Computed values

formula & symmetry & system & functional & Zr-site substitutional solution enthalpy of Ba [eV] & solution energy of Ba on the Zr site at saturation [eV] & relaxation volume of Ba on the Zr site [Å3] \\
\hline
ZrHf5N5 & C2/m & Ba as a dilute alloying solute & r2SCAN & 5.04 & 5.04 & 15.3 \\